{"formula": "CuZn2Ga8", "sg": "P4/mmm, tetragonal", "xc": "r²SCAN", "3d orbital population per Cu atom (occupied states)": 9.7, "normalized first moment of the occupied Cu 3d projected density of states about E_F [eV]": -3.93, "3d orbital population per Zn atom (occupied states)": 10, "normalized first moment of the occupied Zn 3d projected density of states about E_F [eV]": -7.79, "4s orbital population per Ga atom (occupied states)": 1.2, "normalized first moment of the occupied Ga 4s projected density of states about E_F [eV]": -5.84}
{"formula": "MgNi14Ir", "sg": "Amm2, orthorhombic", "xc": "r²SCAN", "on-site magnetic moment m_Mg [μB]": -0.04, "on-site magnetic moment m_Ir [μB]": 0.46}
{"formula": "SrCu2GeSe4", "sg": "Ama2", "xc": "r2SCAN shifted to the HSE06 gap", "computed optical absorption onset relative to E_g [eV]": 0.20, "direct absorption onset at α = 10 μm⁻¹ [eV]": 2.41, "direct contribution to the absorption coefficient at 589 nm [per μm]": 3.1, "maximum theoretical PV efficiency for a 0.5-micrometer-thick absorber (direct absorption only) [%]": 21.4}
{"formula": "NbVMoRu", "sg": "P4mm, tetragonal", "xc": "r²SCAN", "position of the reflectivity dip [nm]": 420, "reflectivity at the dip wavelength [%]": 56}